Simulation summary

Formula; Space group; System; Theory; Result
tetragonal Cs₂PtHgBr₆; I4/mmm, tetragonal; (100) slab, 15.6 Å thin film; r2SCAN meta-GGA; surface energy 0.16 J/m2
Sr₄Sb₂N; -; (100) surface slab, thickness t ≈ 10 Å (ordered-cell indices), As substitution at the outermost Sb sites; r2SCAN meta-GGA; work function 3.29 eV
monoclinic LiCrGe₂O₆; C2/c, monoclinic; (001) slab, 5.1 Å thin film; DFT (PBEsol); largest spin moment on one atom 2.334 μB
trigonal Ca₂Pd₉Sb₄; P3̄m1, trigonal; point defect Vac_Ca×, 45-atom supercell, referenced to the pure elements; r2SCAN meta-GGA; formation energy 2.42 eV